First-principles data

PdAu4In(1 0 0) slab (space group C2/m), 4.3 Å film
functional: DFT-r2SCAN
E_vac − E_F: 5.07 eV

α′-Ga2S3 (space group Cc), mercury on the gallium site (site 1 of 2), 1 in 16
functional: DFT (LDA)
remark: doubtful: it includes the strain energy of another functional's geometry
ΔE_sub: 2.11 eV